{"formula": "TiO(SeO3)", "sg": "P21/c", "case": "window: 700 1400", "xc": "r2SCAN+rVV10", "phonon frequency ω of the strongest Raman-active mode with 700 < ω < 1400 cm⁻¹ [cm⁻¹]": 851, "differential Raman cross-section per unit volume of the most intense peak between 700 and 1400 cm⁻¹ [10⁻⁹ per cm and steradian]": 117.3, "total Raman dS/dΩ (non-LO modes, 700–1400 cm⁻¹) [10⁻⁹ per cm and steradian]": 147.3, "area of the most intense Raman band in the 700–1400 cm⁻¹ range as a percentage of the full-spectrum area [%]": 2, "highest zone-centre vibrational wavenumber excluding the longitudinal-optical (LO) shift [cm⁻¹]": 896}
{"formula": "B12F10H4N10", "sg": "P1", "case": "window: 700 1400", "xc": "r²SCAN", "phonon frequency ω of the strongest Raman-active mode with 700 < ω < 1400 cm⁻¹ [cm⁻¹]": 1371, "differential Raman cross-section per unit volume of the most intense peak between 700 and 1400 cm⁻¹ [10⁻⁹ per cm and steradian]": 49.2, "total Raman dS/dΩ (non-LO modes, 700–1400 cm⁻¹) [10⁻⁹ per cm and steradian]": 109.5, "area of the most intense Raman band in the 700–1400 cm⁻¹ range as a percentage of the full-spectrum area [%]": 30, "highest zone-centre vibrational wavenumber excluding the longitudinal-optical (LO) shift [cm⁻¹]": 3498}
{"formula": "KCO3 (potassium peroxydicarbonate)", "sg": "C2/c", "case": "window: 700 1400", "xc": "GGA-PBEsol", "phonon frequency ω of the strongest Raman-active mode with 700 < ω < 1400 cm⁻¹ [cm⁻¹]": 776, "differential Raman cross-section per unit volume of the most intense peak between 700 and 1400 cm⁻¹ [10⁻⁹ per cm and steradian]": 105.0, "total Raman dS/dΩ (non-LO modes, 700–1400 cm⁻¹) [10⁻⁹ per cm and steradian]": 241.5, "area of the most intense Raman band in the 700–1400 cm⁻¹ range as a percentage of the full-spectrum area [%]": 19, "highest zone-centre vibrational wavenumber excluding the longitudinal-optical (LO) shift [cm⁻¹]": 1751}
{"formula": "O5SeTi", "sg": "P2_1/c", "case": "window: 700 1400", "xc": "r²SCAN", "phonon frequency ω of the strongest Raman-active mode with 700 < ω < 1400 cm⁻¹ [cm⁻¹]": 715, "differential Raman cross-section per unit volume of the most intense peak between 700 and 1400 cm⁻¹ [10⁻⁹ per cm and steradian]": 3565.4, "total Raman dS/dΩ (non-LO modes, 700–1400 cm⁻¹) [10⁻⁹ per cm and steradian]": 4305.2, "area of the most intense Raman band in the 700–1400 cm⁻¹ range as a percentage of the full-spectrum area [%]": 60, "highest zone-centre vibrational wavenumber excluding the longitudinal-optical (LO) shift [cm⁻¹]": 1004}